Compound  Symmetry  Case  Method  Remark  Share of the mode's kinetic energy (on an N 2.06 Å from the defect's Li)  Share of the mode's kinetic energy (on an N 2.07 Å from the defect's Li)  Share of the mode's kinetic energy (on an N 1.90 Å from the defect's Li)  Share of the mode's kinetic energy (on the defect's Li with the shorter distance to its nearest N)
wurtzite gallium nitride  P63mc  substitutional lithium on the gallium site complexed with an interstitial lithium atom, charge -1, Cs symmetry, local vibrational mode: the 3rd highest of 9 found about its light atoms, mostly of atoms other than the defect's Li and Li, in a phonon gap  r2SCAN  further local modes may be missing  0.31  0.28  0.13  0.03